{"formula": "Br2 I2 Li1 Mn1 Na1", "sg": "C2", "xc": "PBE0-1/3", "largest local spin magnetic moment μ_spin [μB]": 4.564}
{"formula": "HgZn2S3", "sg": "Imm2", "xc": "DFT (LDA)", "calculated band gap [eV]": 0.75}
{"formula": "TiPt2Zn2", "sg": "C2/m", "case": "(001) surface, 13.3 Å film", "xc": "r2SCAN+SOC", "remark": "doubtful: it includes the strain energy of another functional's geometry", "surface energy σ [J/m^2]": 1.38}
{"formula": "intermetallic Ti5RhCo4", "sg": "P4/mmm", "xc": "SevenNet-l3i5 (machine-learned potential)", "remark": "without LO-TO splitting", "highest phonon wavenumber at q = 0 (without LO–TO splitting) [cm⁻¹]": 260}
{"formula": "Ac1 Br1 F1 I1", "sg": "R3m", "case": "freestanding sheet, 1 layer", "xc": "TASK", "remark": "doubtful", "conduction band minimum below the vacuum level [eV]": 1.75}
{"formula": "S4 Te2 W3", "sg": "Cm", "case": "Se atom occupying a Te lattice site (site 1 of 2), 1 in 6", "xc": "rVV10", "substitutional energy [eV]": -0.87}
{"formula": "ordered InGa0.5Al0.5O3", "sg": "R-3", "xc": "DFT-HSE06", "hole effective mass m_h* harmonically averaged over directions [m0]": 1.329}
{"formula": "zinc titanium niobium oxide (ZnTiNb2O8)", "sg": "P2", "case": "neutral Ti interstitial, 24-atom cell", "xc": "DFT-PBEsol", "remark": "doubtful: the moment doesn't fit the electron count, so bands are partly filled on this k-mesh", "total magnetic moment per cell [μB]": 1.317, "largest local spin magnetic moment μ_spin [μB]": 0.289}